{"formula": "ordered CuS0.5Te0.5", "sg": "P-4m2", "xc": "PBEsol", "density of states within about 0.2 eV of the Fermi level [states/eV per atom]": 0.596, "mean Fermi velocity [10⁵ m/s]": 4.889, "shear modulus (Hill average) [GPa]": 15.43, "Young's modulus (Hill average) [GPa]": 43.55, "elastic constant C11 [GPa]": 103.9, "elastic constant C12 [GPa]": 61.19}
{"formula": "Cd5CoLa", "sg": "P4/mmm", "case": "at the lattice parameters of LaCoIn5", "xc": "WC", "density of states within about 0.2 eV of the Fermi level [states/eV per atom]": 1.040, "spin polarisation near the Fermi level [%]": -20.26, "largest spin moment on one atom [μB]": 1.056}
{"formula": "W5Ta", "sg": "Cmmm", "xc": "LDA", "density of states within about 0.2 eV of the Fermi level [states/eV per atom]": 0.382}
{"formula": "AuGeAs2", "sg": "C2/m", "xc": "PBEsol", "density of states within about 0.2 eV of the Fermi level [states/eV per atom]": 0.333, "mean Fermi velocity [10⁵ m/s]": 9.020}
{"formula": "ZnIrSr2C", "sg": "P4/mmm", "xc": "HSE06", "density of states within about 0.2 eV of the Fermi level [states/eV per atom]": 0.427}
{"formula": "CuAlSn2O6", "sg": "R3", "case": "at 8 GPa", "xc": "r2SCAN", "density of states within about 0.2 eV of the Fermi level [states/eV per atom]": 0.603}
{"formula": "In2Al3AsBi4", "sg": "R3m", "case": "at the lattice parameters of In2Al3AsSb4", "xc": "PBEsol", "density of states within about 0.2 eV of the Fermi level [states/eV per atom]": 0.082}
{"formula": "ordered ReS0.5Se0.5Te", "sg": "R3m", "xc": "HSE06", "density of states within about 0.2 eV of the Fermi level [states/eV per atom]": 0.380, "spin polarisation near the Fermi level [%]": 92.54, "largest spin moment on one atom [μB]": 0.954}
{"formula": "CaAg4P2", "sg": "Cmmm", "case": "-1.6% biaxial strain in the (001) plane", "xc": "vdW-DF-C09", "density of states within about 0.2 eV of the Fermi level [states/eV per atom]": 0.243, "energy relative to the unstrained cell [meV/atom]": 3.869, "mean in-plane stress, positive in tension [GPa]": -2.299}
{"formula": "Ir4PtAl5", "sg": "P4/mmm", "xc": "rSCAN", "density of states within about 0.2 eV of the Fermi level [states/eV per atom]": 0.179}
{"formula": "2H-TaSe2", "sg": "P6_3/mmc", "case": "shear strain of +2.25% between the [1-100] and [0001] directions", "xc": "LDA", "density of states within about 0.2 eV of the Fermi level [states/eV per atom]": 0.835, "energy relative to the unstrained cell [meV/atom]": 0.246, "shear stress [GPa]": 0.159}
{"formula": "In2GaAsP2", "sg": "Cm", "xc": "HSE06", "density of states within about 0.2 eV of the Fermi level [states/eV per atom]": 0.175}